Calculated properties

EAM (force field) gives Pt2Pd5 (C2/m) (+2% biaxial strain in the (001) plane) a volume per atom of 14.8 Å3/atom.